We ran PET-OMAD-S (machine-learned potential) on AlY5N6 in P31m, #157 and found that its ΔE_f is -1.6 eV/atom. When ordered CdSe0.75Te0.25 in Cm, #8 is calculated with PET-MAD-S 1.6 (machine-learned potential), the ΔE_f is -0.7 eV/atom. We ran SevenNet-0 (machine-learned potential) on VZr2 in P-6m2, #187 and found that its ΔE_f is 0.3 eV/atom. When Al4PtCoRh2 in P4/mmm, #123 is calculated with MACE-MPA-0 (machine-learned potential), the ΔE_f is -0.9 eV/atom.